| Formula | Space group | Theory | Result |
|---|---|---|---|
| GaBiO3 | P21/c | r2SCAN | distance to the next valence band 0.00 eV |
| SmBr2F | R3m | r2SCAN+rVV10 | electron density of states mass 1.1 m_e; effective density of conduction states at 300 K 2.8e+19 per cm³; distance to the next conduction band 1.11 eV; hole mass 1.1 m_e; hole density of states mass 1.7 m_e; effective density of valence states at 300 K 5.5e+19 per cm³ |